First-principles data

Sr$_{2}$Pd$_{4}$As$_{3}$ [I-4m2], -1% (001) biaxial strain
functional: PET-OMat-S (machine-learned potential)
strain energy: 1.271 meV atom⁻¹
average in-plane stress (tensile positive): -0.949 GPa

Ca$_{2}$Au$_{5}$Al$_{2}$ [P4/mmm], -0.5% (100) biaxial strain
functional: BLYP
strain energy: -0.097 meV atom⁻¹
average in-plane stress (tensile positive): -0.172 GPa

Ge$_{2}$Sb$_{4}$SeTe$_{7}$ [Pm], shear strain of +1.12% between the [010] and [001] directions
functional: rev-vdW-DF2
strain energy: 0.274 meV atom⁻¹
shear stress: 0.252 GPa

chalcopyrite-type zinc tin antimonide, uniaxial strain ε = +1.5% along [100]
functional: BEEF-vdW
strain energy: 0.838 meV atom⁻¹
axial stress under uniaxial loading (tensile positive): 0.572 GPa

CrPt$_{5}$ [P4/mmm], -0.5% (001) biaxial strain
functional: vdW-DF2
remark: doubtful
strain energy: 0.610 meV atom⁻¹
average in-plane stress (tensile positive): -1.344 GPa

Ni$_{4}$SiGe$_{3}$ [Pm], +3% (010) biaxial strain
functional: DFT-LDA
remark: doubtful
strain energy: 10.17 meV atom⁻¹

Pt6IrFe [I4/mmm, tetragonal], -1% equibiaxial strain in (001)
functional: PET-OMat-S (machine-learned potential)
strain energy: 2.749 meV atom⁻¹
average in-plane stress (tensile positive): -3.075 GPa

LaYSbBi [R3m], -1% uniaxial strain along [11-20]
functional: PET-MAD-S 1.6 (machine-learned potential)
strain energy: 0.608 meV atom⁻¹
axial stress under uniaxial loading (tensile positive): -0.562 GPa

NbMnFe [Imma], uniaxial strain ε = +1% along [100]
functional: PET-OMat-S (machine-learned potential)
strain energy: 0.523 meV atom⁻¹
axial stress under uniaxial loading (tensile positive): 1.246 GPa

BaIrGeO$_{6}$ [P312], +1% (0001) biaxial strain
functional: MACE-MPA-0 (machine-learned potential)
strain energy: 1.735 meV atom⁻¹
average in-plane stress (tensile positive): 1.814 GPa

RuCoCuAl [P4mm], shear strain of +6.75% between the [001] and [110] directions
functional: PET-OMat-S (machine-learned potential)
strain energy: 23.20 meV atom⁻¹
shear stress: 8.879 GPa

Sr3Mg2P4 [C2/m], +2% biaxial strain in the (100) plane
functional: vdW-DF2
strain energy: 6.024 meV atom⁻¹
average in-plane stress (tensile positive): 1.833 GPa

Pb$_{3}$GeO$_{8}$ [P2], -4.5% (001) biaxial strain
functional: r²SCAN
remark: doubtful
strain energy: 41.63 meV atom⁻¹

CdHg$_{3}$S$_{2}$Te$_{2}$ [R3m], uniaxial strain ε = +2% along [1-100]
functional: MACE-MPA-0 (machine-learned potential)
strain energy: 1.498 meV atom⁻¹
axial stress under uniaxial loading (tensile positive): 0.760 GPa

V$_{4}$Ru$_{8}$Ga$_{3}$Si [Pmmm], uniaxial strain ε = -3% along [010]
functional: PET-OMat-S (machine-learned potential)
strain energy: 10.46 meV atom⁻¹
axial stress under uniaxial loading (tensile positive): -8.442 GPa

Ga$_{6}$AsP$_{5}$ [C222], uniaxial strain ε = -1.6% along [010]
functional: GFN1-xTB (tight binding)
strain energy: 1.238 meV atom⁻¹
axial stress under uniaxial loading (tensile positive): -1.076 GPa

L12 TiPd$_{3}$, -3.6% [111] uniaxial strain, lateral dimensions fixed
functional: EAM (force field)
strain energy: 15.44 meV atom⁻¹
axial stress under uniaxial loading (tensile positive): -9.310 GPa

X2 phase yttrium monosilicate, +1% (001) biaxial strain
functional: GGA-PBEsol
strain energy: 1.567 meV atom⁻¹
average in-plane stress (tensile positive): 2.158 GPa

Sc2TeS [R3m], +2% biaxial strain in the (10-10) plane, other dimensions held
functional: GGA-PBEsol
strain energy: 10.42 meV atom⁻¹
average in-plane stress (tensile positive): 4.032 GPa

Ag$_{12}$CuAu [Cmmm], uniaxial strain ε = +0.5% along [100]
functional: EAM (force field)
strain energy: 0.065 meV atom⁻¹
axial stress under uniaxial loading (tensile positive): 0.250 GPa

Sn$_{4}$Ge$_{5}$Si$_{5}$ [R3m], +2% biaxial (0001) strain at constant perpendicular cell length
functional: vdW-DF2
strain energy: 7.202 meV atom⁻¹
average in-plane stress (tensile positive): 2.040 GPa

Pt$_{7}$Al [Fm-3m], uniaxial strain ε = +2% along [111]
functional: MACE-MPA-0 (machine-learned potential)
strain energy: 4.559 meV atom⁻¹
axial stress under uniaxial loading (tensile positive): 4.706 GPa

MnFe$_{3}$Co$_{3}$ [Fmm2], uniaxial strain ε = +1.2% along [010]
functional: MACE-MPA-0 (machine-learned potential)
strain energy: 1.088 meV atom⁻¹
axial stress under uniaxial loading (tensile positive): 2.596 GPa

WMoRu$_{5}$Ag [Amm2], +2.4% biaxial (001) strain at constant perpendicular cell length
functional: r²SCAN
strain energy: 32.41 meV atom⁻¹
average in-plane stress (tensile positive): 14.47 GPa